| formula | system | method | remark | result |
|---|---|---|---|---|
| Co(CO)3(NO)* → Co(CO)2(NO)* + CO* on CO-precovered (4.4 nm⁻²) Al/Co-terminated CoAl(110) | cell cross-section 0.91 nm^2 | harmonic transition-state theory on optB88-vdW//rev-vdW-DF2 | the same calculation in rev-vdW-DF2 missed its lab check on clean surfaces' barriers; no saddle was found on the path; may be too fast, as any rise to the separated fragments isn't counted | log10(s_r) at 300 °C, with s_r the reactive sticking coefficient without blocking by the layer 0.0 |
| reaction Rh(C2H4)2(acac)* → Rh(C2H4)2* + acac* on Rh(111) precovered with 5.7 NH per nm² | 1.57 nm² cell, acac: acetylacetonate | harmonic transition-state theory on optB88-vdW//rev-vdW-DF2 | the same calculation in rev-vdW-DF2 missed its lab check on clean surfaces' barriers; the barrier may be far too high, as the path may not begin at the reactant's lowest pose; any barrier to entering the layer is left out; may be too fast, as any rise to the separated fragments isn't counted | log10(s_r) at 300 °C, with s_r the reactive sticking coefficient without blocking by the layer -4.5 |
| the reaction N2H4* → NH2NH* + H* on Ru(0001) precovered with 5.9 Cl per nm² | 1.02 nm² cell | harmonic transition-state theory on optB88-vdW//rev-vdW-DF2 | the same calculation in rev-vdW-DF2 missed its lab check on clean surfaces' barriers; any barrier to entering the layer is left out | log10(s_r) at 300 °C, with s_r the reactive sticking coefficient without blocking by the layer 0.0 |
| reaction TiI4* → TiI3* + I* on Al-terminated γ-TiAl(110) precovered with 3.7 CH3CH(CH2)CH3 per nm² | cell cross-section 1.37 nm^2 | harmonic transition-state theory on optB88-vdW//rev-vdW-DF2 | the same calculation in rev-vdW-DF2 missed its lab check on clean surfaces' barriers; the surface itself rearranges; the layer rearranges into a higher form than its reference, and a lower one may exist; may include a further rebuilding of the surface; may be too fast, as any rise to the separated fragments isn't counted; DFT didn't follow the whole path | log10(s_r) at 300 °C, with s_r the reactive sticking coefficient without blocking by the layer -11.2 |
| surface reaction HCOOH(ads) → COOH(ads) + H(ads) on Mo(110) precovered with 2.3 ethylcyclopentadienyl groups per nm² | cell cross-section 1.75 nm^2 | harmonic transition-state theory on optB88-vdW//rev-vdW-DF2 | the same calculation in rev-vdW-DF2 missed its lab check on clean surfaces' barriers; the barrier may be far too high, as the path may not begin at the reactant's lowest pose; any barrier to entering the layer is left out | log10(s_r) at 300 °C, with s_r the reactive sticking coefficient without blocking by the layer 0.0 |
| reaction Co(acac)3* → Co(CH3C(O)CHC(CH2)O)(acac)2* + H* on Co/Si-terminated CoSi(100) precovered with 1.9 N(CH3)2 per nm² | 1.56 nm² cell, acac: acetylacetonate | harmonic transition-state theory on optB88-vdW//rev-vdW-DF2 | the same calculation in rev-vdW-DF2 missed its lab check on clean surfaces' barriers; any barrier to entering the layer is left out; may be too fast, as any rise to the separated fragments isn't counted | log10(s_r) at 300 °C, with s_r the reactive sticking coefficient without blocking by the layer -1.1 |
| decomposition of Al(CH3)3* to Al(CH3)2* + CH3* on PF3-covered Al/Ir-terminated IrAl(110) at 2.9 PF3/nm² | cell cross-section 1.02 nm^2 | harmonic transition-state theory on rev-vdW-DF2 | this method missed its lab check on clean surfaces' barriers; no saddle, as the path falls straight to the products | log10(s_r) at 300 °C, with s_r the reactive sticking coefficient without blocking by the layer 0.0 |
| the reaction Si2H6* → SiH3SiH2* + H* on Ni/Si-terminated NiSi(111) precovered with 1.9 dmap per nm² | 1.54 nm² cell, dmap: 1-dimethylamino-2-propoxide | harmonic transition-state theory on RPBE//rev-vdW-DF2 | the layer has a lower arrangement that the search missed; the surface itself rearranges | log10(s_r) at 300 °C, with s_r the reactive sticking coefficient without blocking by the layer -8.6 |
| reaction AlH3(N(CH3)3)* → AlH3* + N(CH3)3* on Al-terminated Al3Ti(110) precovered with 15.0 F per nm² | cell cross-section 1.4 nm^2 | harmonic transition-state theory on RPBE//rev-vdW-DF2 | the surface itself rearranges; counts from the reactant's rearranged layer; may include a further rebuilding of the surface; may be too fast, as any rise to the separated fragments isn't counted | log10(s_r) at 300 °C, with s_r the reactive sticking coefficient without blocking by the layer -17.1 |
| dissociation of adsorbed CH3CH2I into adsorbed C2H5 and I on F-precovered Ir(111) (11.6 F atoms per nm²) | cell cross-section 1.03 nm^2 | harmonic transition-state theory on r2SCAN+rVV10//rev-vdW-DF2 | the same calculation in rev-vdW-DF2 missed its lab check on clean surfaces' barriers; any barrier to entering the layer is left out | log10(s_r) at 300 °C, with s_r the reactive sticking coefficient without blocking by the layer 0.0 |
| the reaction Cu(hfac)2* → Cu(CF3C(O)CC(CF3)O)(hfac)* + H* on Al-terminated θ-CuAl2(001) precovered with 1.6 CH3CH(CH2)CH3 per nm² | 1.83 nm² cell, hfac: hexafluoroacetylacetonate | harmonic transition-state theory on RPBE//rev-vdW-DF2 | the layer has a lower arrangement that the search missed; the surface itself rearranges; the layer rearranges into a lower form than its reference; may be too fast, as any rise to the separated fragments isn't counted | log10(s_r) at 300 °C, with s_r the reactive sticking coefficient without blocking by the layer -7.4 |
| SiH3N(CH3)2* → SiH2N(CH3)2* + H* elementary reaction on Si-terminated PtSi ((011) facet, axes b < a < c) with an F precoverage of 5.1 per nm² | cell cross-section 1.58 nm^2 | harmonic transition-state theory on r2SCAN+rVV10//rev-vdW-DF2 | the same calculation in rev-vdW-DF2 missed its lab check on clean surfaces' barriers; the surface itself rearranges; the layer rearranges into a higher form than its reference, and a lower one may exist; any barrier to entering the layer is left out; DFT didn't follow the whole path; may be too fast, as any rise to the separated fragments isn't counted | log10(s_r) at 300 °C, with s_r the reactive sticking coefficient without blocking by the layer -3.2 |
| the reaction SiH4* → SiH3* + H* on Si-terminated Mo3Si(110) precovered with 17.7 F per nm² | 1.35 nm² cell | harmonic transition-state theory on optB88-vdW//rev-vdW-DF2 | the same calculation in rev-vdW-DF2 missed its lab check on clean surfaces' barriers; the barrier may be too high, as the path starts above the reactants' lowest state; the surface itself rearranges; the layer rearranges into a higher form than its reference, and a lower one may exist | log10(s_r) at 300 °C, with s_r the reactive sticking coefficient without blocking by the layer -21.3 |
| reaction MoH2Cp2* → MoH2(Cp)* + (Cp)* on Si-terminated tetragonal MoSi2(112) precovered with 19.4 Mo per nm² | cell cross-section 1.65 nm^2 | harmonic transition-state theory on r2SCAN+rVV10//rev-vdW-DF2 | the same calculation in rev-vdW-DF2 missed its lab check on clean surfaces' barriers; the surface itself rearranges; may be too fast, as any rise to the separated fragments isn't counted; DFT didn't follow the whole path | log10 of the reaction probability per gas-surface collision at 300 °C 0.0 |
| H transfer from adsorbed SiH3Cl to the surface, leaving adsorbed SiH2Cl, on Si-terminated C54-TiSi2(111) already bearing 4.4 CH3CH(CH3)O per square nanometer | cell cross-section 1.36 nm^2 | harmonic transition-state theory on r2SCAN+rVV10//rev-vdW-DF2 | the same calculation in rev-vdW-DF2 missed its lab check on clean surfaces' barriers; the layer has a lower arrangement that the search missed; the surface itself rearranges; counts from the reactant's rearranged layer; the top may be too high, as its layer is in a higher form than the reactant's; the search may have missed a lower arrangement of the layer; any barrier to entering the layer is left out | log10(s_r) at 300 °C, with s_r the reactive sticking coefficient without blocking by the layer -5.8 |
| reaction Ni(CH2CHCH2)2* → Ni(CH2CHCH2)* + CH2CHCH2* on Ni-terminated δ-Ni2Si(100) (axes b < a < c) precovered with 6.7 CH3 per nm² | cell cross-section 1.05 nm^2 | harmonic transition-state theory on RPBE//rev-vdW-DF2 | the layer rearranges into a higher form than its reference, and a lower one may exist; DFT didn't follow the whole path; may be too fast, as any rise to the separated fragments isn't counted | log10(s_r) at 300 °C, with s_r the reactive sticking coefficient without blocking by the layer -32.9 |
| reaction AlH3(N(CH3)3)* → AlH3* + N(CH3)3* on Al/Rh-terminated RhAl(110) precovered with 15.8 Rh per nm² | cell cross-section 1.01 nm^2 | harmonic transition-state theory on optB88-vdW//rev-vdW-DF2 | the same calculation in rev-vdW-DF2 missed its lab check on clean surfaces' barriers; only an estimate, as no saddle converged; may be too fast, as any rise to the separated fragments isn't counted | log10 of the reaction probability per gas-surface collision at 300 °C 0.0 |
| SiH2I2* dissociation into SiH2I* and I* on the Si-terminated (112) surface of tetragonal WSi2 with 8.0 preadsorbed Cl atoms per nm² | cell cross-section 1.24 nm^2 | harmonic transition-state theory on r2SCAN+rVV10//rev-vdW-DF2 | the same calculation in rev-vdW-DF2 missed its lab check on clean surfaces' barriers; the layer has a lower arrangement that the search missed; the surface itself rearranges; counts from the reactant's rearranged layer; the top may be too high, as its layer is in a higher form than the reactant's; may include a further rebuilding of the surface; no saddle, and the path may rise further | log10(s_r) at 300 °C, with s_r the reactive sticking coefficient without blocking by the layer -25.7 |
| the reaction RhF6* → RhF5* + F* on Si-terminated MnP-type RhSi(011) (axes b < a < c) precovered with 3.8 N(CH3)2 per nm² | 1.58 nm² cell | harmonic transition-state theory on r2SCAN+rVV10//rev-vdW-DF2 | the same calculation in rev-vdW-DF2 missed its lab check on clean surfaces' barriers; the layer rearranges into a higher form than its reference, and a lower one may exist; any barrier to entering the layer is left out; may be too fast, as any rise to the separated fragments isn't counted | log10(s_r) at 300 °C, with s_r the reactive sticking coefficient without blocking by the layer 0.0 |
| reaction SiH3N(CH3)2* → N(CH3)2* + SiH3* on Si-terminated IrSi(011) (axes b < a < c) precovered with 2.5 CH2CHCH2 per nm² | cell cross-section 1.57 nm^2 | harmonic transition-state theory on r2SCAN+rVV10//rev-vdW-DF2 | the same calculation in rev-vdW-DF2 missed its lab check on clean surfaces' barriers; the layer rearranges into a higher form than its reference, and a lower one may exist; the path may rise further; any barrier to entering the layer is left out; only an estimate, as no saddle converged; may be too fast, as any rise to the separated fragments isn't counted | log10(s_r) at 300 °C, with s_r the reactive sticking coefficient without blocking by the layer -5.3 |
| reaction C2H2* → 2 CH* on Ru/Si-terminated CsCl-type RuSi(110) precovered with 14.4 Si per nm² | cell cross-section 0.97 nm^2 | harmonic transition-state theory on optB88-vdW//rev-vdW-DF2 | the same calculation in rev-vdW-DF2 missed its lab check on clean surfaces' barriers; the barrier may be too high, as the path starts above the reactants' lowest state; the surface itself rearranges | log10 of the reaction probability per gas-surface collision at 300 °C -0.4 |
| reaction Ni(CO)4* → Ni(CO)3* + CO* on the Al/Ni termination of NiAl(110) precovered by H at 10.7 per nm² | cell cross-section 0.94 nm^2 | harmonic transition-state theory on r2SCAN+rVV10//rev-vdW-DF2 | the same calculation in rev-vdW-DF2 missed its lab check on clean surfaces' barriers; the saddle has no imaginary mode on a rigid slab; the layer rearranges into a higher form than its reference, and a lower one may exist; any barrier to entering the layer is left out; may be too fast, as any rise to the separated fragments isn't counted | log10(s_r) at 300 °C, with s_r the reactive sticking coefficient without blocking by the layer -0.9 |